DFT results

Cs8In2O7 (space group P21/c) by r²SCAN+rVV10 → electron effective mass in a direction tilted 2 degrees from the a axis 0.41 m₀, m_e* perpendicular to that axis 0.38 m₀
BaPbBr2F2 (space group P4mm) by DFT-r2SCAN → effective mass of electrons in the (001) plane 0.55 m₀, electron effective mass along c 0.31 m₀
Tl3Bi2CrS6 (space group C2/m) by r²SCAN+rVV10 → electron effective mass along [010] 0.67 m₀, electron effective mass at 7° from c* 0.70 m₀, electron effective mass in a direction tilted 7 degrees from the a axis 1.3 m₀
Rb4ZrS4 (space group P42/nmc) by r²SCAN+rVV10 → effective mass of electrons in the (001) plane 0.64 m₀, electron effective mass along c 2.2 m₀
cerium tribromide (CeBr3) (space group Cmcm) by r²SCAN+rVV10 → electron effective mass m_e* along the a direction 32 m₀
Sb4O2S3 (space group P-1) by r²SCAN+rVV10 → effective mass of electrons (26° from the normal to the a–c plane) 0.34 m₀, effective electron mass at 4° to the a* axis 1.1 m₀, electron m* at 5° relative to [011] 2.1 m₀
SRO (SrRuO3) (space group P63mc) by DFT-r2SCAN → effective mass of electrons in the (001) plane 4.0 m₀, electron effective mass along c 1.6 m₀
KTlPbSe2 (space group C2/m) by r²SCAN+rVV10 → electron m* at 7° relative to [10−1] 0.22 m₀, electron effective mass at 28° from c* 0.73 m₀, electron effective mass along [010] 1.1 m₀